DFT results

IrMo4Al5 [P4/mmm] | PET-OMat-S (machine-learned potential) | enthalpy of formation: -0.20 eV/atom
AgSnGe2Te4 [P2/m] | PET-OMat-S (machine-learned potential) | enthalpy of formation: -0.12 eV/atom
NiCu2Mn2O6 [R3] | AM05 (remark: doubtful: it includes the strain energy of another functional's geometry) | enthalpy of formation: -1.12 eV/atom
HfTaS2Te2 [P3m1] | SCAN (remark: doubtful: it includes the strain energy of another functional's geometry) | enthalpy of formation: -0.96 eV/atom